Calculated properties

| crystal | symmetry | system | theory | remark | A(⁵¹V) principal value (smallest in magnitude) [MHz] | second-strongest principal component of the vanadium-51 hyperfine coupling [MHz] | principal ⁵¹V hyperfine coupling constant of largest magnitude [MHz] | ⁵¹V isotropic HFCC (core polarisation only) [MHz] |
|---|---|---|---|---|---|---|---|---|
| diamond cubic elemental silicon | Fd-3m, cubic | gold at a substitutional site neighboring vanadium at an interstitial site, charge 0, spin 1, about C3v symmetry, nucleus: V with 9 Si at 2.46 to 2.75 Å and 1 Au at 2.58 Å, part of the defect and with the most spin | HSE06 | transition-metal guests' couplings missed their lab check; the orbital term is left out, and may be large | -95.9 | -95.9 | -157 | -280 |
| diamond-cubic germanium | Fd-3m, cubic | vanadium at an interstitial site, at the measured lattice, charge +2, spin 3/2, about Td symmetry, nucleus: V with 10 Ge at 2.58 to 2.86 Å, part of the defect and with the most spin | HSE06 | transition-metal guests' couplings missed their lab check; the orbital term is left out, and may be large | -74.8 | -74.8 | -74.8 | -206 |